{"formula": "Mg₄In₂N", "sg": "I4₁/amd", "xc": "v2-sregTM", "density of states within about 0.4 eV of the Fermi energy [states/eV per atom]": 0.173}
{"formula": "LaAgZn₂", "sg": "Pnma", "case": "(001) face, 5.1 Å film", "xc": "HSE06 hybrid DFT", "density of states within about 0.2 eV of the Fermi energy [states/eV per atom]": 0.723}
{"formula": "IrGe₄", "sg": "Ccce", "case": "(001) face, 8.5 Å film", "xc": "r²SCAN+SOC", "density of states within about 0.2 eV of the Fermi energy [states/eV per atom]": 0.450}
{"formula": "La2Ag3CuAl4", "sg": "P-4m2", "case": "neutral La-on-Al antisite (site 1 of 3), 40-atom cell", "xc": "MS-B86bl", "density of states within about 0.4 eV of the Fermi energy [states/eV per atom]": 0.601}
{"formula": "ordered Hf₀.₇₅Ti₀.₂₅Mo₂", "sg": "P4̄m2", "xc": "PET-OMat-S (machine-learned potential)", "heat of formation [eV atom⁻¹]": -0.12}
{"formula": "Cu2CdGeTe4", "sg": "I-42m", "case": "Lu substituting for Cd, 1 in 4", "xc": "HSEsol", "remark": "doubtful", "cell spin magnetic moment [Bohr magnetons]": 0.250, "largest atomic spin magnetic moment [Bohr magnetons]": 0.032}
{"formula": "Li2CoGeS4", "sg": "Pc", "case": "As substituting for S (site 1 of 4), 1 in 16", "xc": "HSE06 hybrid DFT", "unit-cell edge length a [Å]": 6.306, "b lattice parameter [Å]": 6.543, "unit-cell edge length c [Å]": 10.09, "average of the 4 shortest interatomic distances from the doping site [Å]": 2.515, "change in cell volume per atom [%]": 1.342}
{"formula": "ordered Si₀.₅Ge₀.₅", "sg": "P6̄m2", "case": "V_Ge⁰ center (site 1 of 3), 36-atom cell", "xc": "SCAN", "remark": "doubtful: the moment doesn't fit the electron count, so bands are partly filled on this k-mesh", "cell spin magnetic moment [Bohr magnetons]": 1.375, "largest atomic spin magnetic moment [Bohr magnetons]": 0.123}